Computed values

Within r2SCAN linear response, mean field, Cu₃Fe₅S₈ (Pmc2₁, #26) is found to have a T_N^MFA (linear response) of 1411 K.
NiAs-type manganese selenide was studied in r2SCAN linear response, mean field, where its T_N^MFA (linear response) equals 631 K.
Within r2SCAN linear response, mean field, Rb₂CoPdF₆ (P4/mmm, #123) is found to have a T_N^MFA (linear response) of 834 K.
KCoO₂ (I-42d, #122) (transition: Néel) was studied in PBE+U linear response, mean field, where its T_N^MFA (linear response) equals 1086 K.
NiCoO₂ (P4/mmm, #123) was studied in r2SCAN linear response, where its T_N^MFA (linear response) equals 556 K.
MnThN2 (P3121) was studied in r2SCAN linear response, mean field, where its T_N^MFA (linear response) equals 1195 K.
K₂MnP (P4/nmm, #129) (transition: Néel) was studied in PBE linear response, mean field, where its T_N^MFA (linear response) equals 917 K.
Within r2SCAN linear response, mean field, LiOsO3 (R-3c) is found to have a T_N^MFA (linear response) of 882 K.